Computed values

At the r2SCAN+rVV10 level, Cl2F6OsRb (Pmmn, #59) shows an E_form of -1.91 eV per atom.
According to DFT (r2SCAN), GaMn2V (Fm-3m, #225) has an electronic DOS at the Fermi energy of 0.49 per eV per atom.
According to r2SCAN+U, BaFeO10Si4 (P21212, #18) has a B/G ratio of 1.73, a vl of 5.44 km/s, a transverse acoustic velocity of 3.10 km/s, a mean sound speed of 3.45 km/s, a characteristic Debye temperature Θ of 424 K and a κ_min of 1.1 W/mK.
According to DFT (r2SCAN), AsKO2 (Pbcm, #57) has a C11 of 29.2 GPa, a C12 of 10.6 GPa, a C13 of 2.7 GPa, a C22 of 55.2 GPa, a C23 of 20.7 GPa and a C33 of 111 GPa.
At the r2SCAN shifted to the HSE06 gap level, Cs3AmF8 (I4/mmm) shows a long-wavelength refractive index of 1.60, a high-frequency relative permittivity of 2.57, a refractive index at 589 nm of 1.65, a long-wavelength refractive-index anisotropy of 0.010, a Δn at 589 nm of 0.020 and an energy at which direct absorption first reaches 1 per micrometre of 3.05 eV.
According to DFT (r2SCAN), BHf2In (R-3m, #166) has a Vzz(Hf) of 12.2 ×10²¹ V/m², a quadrupole asymmetry parameter for hafnium of 0.00, a Hf NQCC (absolute value) of 992 MHz, a highest-frequency Hf NQR line of 212 MHz, a Vzz(In) of -28.1 ×10²¹ V/m² and a quadrupole asymmetry parameter for indium of 0.00.
According to DFT (r2SCAN), ordered RbMg1.5Cd0.5F6 (R-3m, #166) has a number of 4p electrons per rubidium atom in filled states of 6.0, a band center ε_4p − E_VBM of occupied Rb states of -7.37 eV, a number of 4d electrons per cadmium atom in filled states of 9.6, a band center ε_4d − E_VBM of occupied Cd states of -6.31 eV, a number of 2p electrons per fluorine atom in filled states of 5.7 and a band center ε_2p − E_VBM of occupied F states of -1.58 eV.
According to r2SCAN shifted to the HSE06 gap + spin-orbit coupling, Cs4F10Pb3 (I4/mmm, #139) has an energy at which direct absorption first reaches 1 per micrometre of 3.09 eV, a calculated offset of the absorption onset above the band gap of 0.00 eV, an energy at which direct absorption first reaches 10 per micrometre of 4.54 eV, a direct absorption coefficient at 589 nm of 0.00 per μm and a limiting efficiency of a 0.5-micrometre-thick solar cell based on the direct absorption spectrum of 3.4 %.
According to DFT (r2SCAN), MoZn7 (Fm-3m) has a plasma frequency ωp of 4.51 eV, an rms band velocity at the Fermi level of 6.40 ×10⁵ m/s and a ρ·λ of 16.2 ×10⁻¹⁶ Ω m².
At the r2SCAN+rVV10 level, K2PbBi2 (C2/m) shows a Vzz(Pb) of -11.2 ×10²¹ V/m² and a quadrupole asymmetry parameter for lead of 0.44.
According to DFT (r2SCAN), MgScZr2 (P4/mmm, #123) has a closest Mg–Mg contact distance of 3.17 Å, a closest Sc–Sc contact distance of 3.17 Å and a closest Zr–Zr contact distance of 3.17 Å.
At the r2SCAN+rVV10 level, Cl2O11Te4Zr2 (P-1, #2) shows an effective mass of holes in a direction inclined at 20° to [101] of 0.58 mₑ, an effective mass of holes in a direction inclined at 7° to [1−1−1] of 1.3 mₑ and an effective mass of holes in a direction inclined at 17° to [110] of 2.0 mₑ.
According to r2SCAN+U shifted to the HSE06 gap, FeRhNbO6 (P42nm) has a calculated offset of the absorption onset above the band gap of 0.20 eV, an energy at which direct absorption first reaches 10 per micrometre of 1.59 eV, a direct absorption coefficient at 589 nm of 29 per μm and a limiting efficiency of a 0.5-micrometre-thick solar cell based on the direct absorption spectrum of 26.3 %.
According to DFT (r2SCAN), BMg3N3 (P4/mmm, #123) has a bulk modulus B of 124 GPa.
According to DFT (r2SCAN), CuNb2 (P4/nmm, #129) has a modulus of elasticity in shear of 39.4 GPa, an E-modulus of 110 GPa, a ν of 0.40, a density ρ of 8.58 g/cm³, an incompressibility K of 175 GPa and a universal elastic anisotropy (AU) of 0.87.
According to DFT (r2SCAN), Ge3O9Rb2Sn (P63/m, #176) has an average Bader volume per Rb atom of 26.1 Å³, an average Bader volume per Sn atom of 9.6 Å³, an average Bader volume per Ge atom of 8.0 Å³ and an average Bader volume per O atom of 16.3 Å³.